Computed values

CaSb2O4 in #139, species: O2, start: crystal
functional: r2SCAN+rVV10
remark: the crystal is unstable
average O2 desorption energy for complete release: 6.00 eV per molecule